Simulation summary

At the hybrid DFT (HSE06) level, tungsten on the gallium site (W_{Ga}) in beta-Ga₂O₃ (No. 12) (charge +1, spin 1, on the Ga site with 6 O at a mean 2.00 Å, about C1 symmetry, nucleus: Ga with 4 O at 1.82 to 1.87 Å, 3.36 Å from the atom with the most spin) (remark: the isotropic part lacks core polarization) shows a ⁶⁹Ga A-tensor eigenvalue of least magnitude of 37.6 MHz, an intermediate-magnitude principal value of the ⁶⁹Ga hyperfine tensor of 38.0 MHz and a largest-magnitude principal value of the ⁶⁹Ga hyperfine tensor of 42.7 MHz.